Task: estimate the PET-OMat-S+D3(BJ) (machine-learned potential) result for Cs2AgAuI3Cl3 (Amm2) (Amm2 order with 67% unlike pairs).
Answer: formation energy from the elements -1.15 eV per atom